First-principles data

| Compound | Case | Functional | Remark | Infrared intensity (per cell, field normal to the surface) [km/mol] |
|---|---|---|---|---|
| α-cristobalite SiO2(101) with a single-silanol density of 4.9 nm⁻² | band of the antisymmetric N-C stretch of CH3 bonded to N (mixed with the rock of CH3 bonded to N; the lower in wavenumber of 2 such; one mode per cell) at the reacting site after the step O-SiMe3* + ZrCp(NMe2)3 → O-Zr(C5H5)(NMe2)2* + SiMe3(NMe2) (earlier: SiMe3(NMe2) binds at O-H and loses NMe2 as HNMe2), supercell cross-section 1.6 nm² | rev-vdW-DF2 | not checked against measurements; the product may have lower forms | 0.0 |